Computed values

r2SCANh predicts that MgPdTeO<sub>6</sub> (P312, #149) has an enthalpy of formation of -1.32 eV atom⁻¹.